Computed values

antiperovskite Lu3InN (space group Pm-3m)
functional: r²SCAN
real part of the relative permittivity at 633 nm: 10
Im(ε) at 633 nm: 23

NbV₃Se₂S₆ (space group Pmm2)
functional: HSE06
calculated band gap: 0.6 eV

La₇OsCl₁₂ (space group R-3)
functional: r2SCAN+rVV10
mean Bader basin volume V_Bader of La: 23.5 Å³
mean Bader basin volume V_Bader of Os: 35.5 Å³
mean Bader basin volume V_Bader of Cl: 35.1 Å³

Cs2GeOSeS (space group C2/m)
functional: r2SCAN+rVV10
Cs 5p electron count per atom (filled states): 6.0
occupied Cs 5p band center relative to the valence band maximum: -7.64 eV
Ge 4s electron count per atom (filled states): 0.9
occupied Ge 4s band center relative to the valence band maximum: -8.57 eV
Ge 4p electron count per atom (filled states): 1.6
occupied Ge 4p band center relative to the valence band maximum: -4.67 eV

Cs₄RbK₃Br₈ (space group R-3m)
functional: r2SCAN+rVV10
formation energy: -2.0 eV per atom

Rb3InV2O8 (space group P-3m1)
functional: r²SCAN
CBM effective mass: 6.90 m_0

Ba₂CoF₆ (space group P-1)
functional: r2SCAN+U
elastic modulus c24: -0.5 GPa
elastic modulus c25: 0.0 GPa
elastic modulus c26: 0.0 GPa
elastic modulus c34: -0.3 GPa
elastic modulus c35: 0.3 GPa
elastic modulus c36: -0.7 GPa

K₂LiAgCl₄ (space group Imma)
functional: r2SCAN+rVV10
formation energy: -1.8 eV per atom